Simulation summary

At the r2SCAN shifted to the HSE06 gap level, Na2Cu2NpS4 (space group C2/m, monoclinic) shows a calculated onset–gap separation (E_onset − E_gap) of 0.24 eV, a direct absorption edge (α = 10 μm⁻¹) of 2.38 eV, an α_direct at λ = 589 nm of 5.0 per μm and an ideal solar conversion efficiency of a 0.5 micron thick PV cell without phonon-assisted absorption of 22.2 %.
According to r2SCAN meta-GGA, LaGdZn6Si3 (space group P-6, hexagonal) has a formation energy from the elements of -0.4 eV/atom.